Simulation summary

Formula, Space group, System, Method, Remark, Substitution energy E_sub [eV]
Al6GaNP6, Cm, "Al-site Mg (Mg_Al) (site 2 of 6), 1 out of 18", DFT (LDA), doubtful: it includes the strain energy of another functional's geometry, 1.3
Ca6NiSb2, P-62m, "As substituting for Sb, 1 in 12", r2SCAN+SOC, doubtful: it includes the strain energy of another functional's geometry, -0.2
SnGeTe2, Pm, "Pb substituting for Ge (site 2 of 2), 1 in 8", DFT-PBEsol, -, -0.6
Ga3AlNP3, Pmm2, "Si substituting for Ga (site 3 of 3), 1 in 12", DFT (LDA), doubtful: it includes the strain energy of another functional's geometry, 0.8
Mg3Cd2HgS6, P3m1, "Au substituting for Hg, 1 in 4", DFT-PBEsol, -, 1.2
magnesium germanide, P4/nmm, "Mg-site Al (Al_Mg) (12-fold site), 1 out of 16", PET-MAD-S 1.6 (machine-learned potential), -, 0.3
C6NbTi5, P-3m1, "Ti-site W (W_Ti) (site 1 of 3), 1 out of 20", r2SCAN-L, doubtful: it includes the strain energy of another functional's geometry, 1.3
Al3Ga2In3P8, Cm, "In-site Cd (Cd_In) (site 2 of 3), 1 out of 6", DFT-PBEsol, doubtful: it relaxed to a cell whose proportions differ from the given one's by over 8%, 0.9